First-principles data

compound & space group & theory & remark & energy of mixing from CuGaBr4 and CuGaI4 in the C2/m structure [meV/atom] \\
\hline
monoclinic CuGaI₂Br₂ & C2/m & PET-OMAD-S (machine-learned potential) & doubtful: it includes the strain energy of another functional's geometry & 4.574 \\